Calculated properties

amorphous In-Ga-O with In:Ga = 1:5, O atom (bonded to 3 Ga; 3.58 Å from the defect) at an O vacancy holding one H (charge -1; as H on metal; the missing O was bonded to 1 In and 2 Ga; nearest metals Ga at 1.7 Å, In at 1.9 Å, Ga at 2.1 Å, Ga at 3.1 Å and Ga at 3.6 Å) / DFT-r2SCAN (remark: such values missed their lab check; a learned potential made the glass; metals trap two of the electrons, and in HSE06 such forms are almost never as stable as charge +1) / electric quadrupole coupling constant C_Q of the O-17 nucleus: 5.66 MHz / ηQ: 0.82